{"compound": "rutile-type palladium(II) fluoride", "system": "on the lattice of CrF2", "method": "DFT-PBE", "average distance from each atom to its closest neighbor [angstrom]": 2.033, "mean distance between the palladium site and the 6 closest atoms [angstrom]": 2.129}
{"compound": "indium monosulfide", "system": "2D sheet", "method": "DFT-PBE", "average distance from each atom to its closest neighbor [angstrom]": 2.546, "out-of-plane distance between the outermost atoms [angstrom]": 5.180, "a-axis lattice constant [angstrom]": 3.908, "mean distance between the sulfur site and the 3 closest atoms [angstrom]": 2.546}